1. Hf2ZrGeO8 in Cm: r2SCAN meta-GGA (remark: doubtful) me* 0.99 m_e
2. RuCoNiSi6 in I4mm, at 4.5 GPa: r2SCAN meta-GGA average volume per atom 13.1 Å³/atom
3. CsNaPdI2Br4 in I-4m2, at a pressure of 3 GPa: r2SCAN+D3(BJ)-ATM average volume per atom 30.1 Å³/atom
4. ordered Zr0.5Ti0.5Si2 in Amm2, at a pressure of 4 GPa: GGA-PBE calculated electronic band gap 0.00 eV
5. InScO3 in P3m1, under biaxial strain of +2.4% in the (11-20) plane: GGA-PBEsol average volume per atom 11.9 Å³/atom
6. Pb2TiZrO6 in Pmm2: PBEsol+U calculated smallest direct gap 2.838 eV
7. K2LiLuCl6 in R-3m: r2SCAN meta-GGA ρ 2.956 g cm⁻³, mean nearest-neighbor separation 2.697 Å, lattice parameter a 7.145 Å, cell length c 36.05 Å, average nearest-neighbor distance at the 12-coordinate K site 3.612 Å
8. GeZr2O6 in Immm: r2SCAN meta-GGA calculated electronic band gap 1.27 eV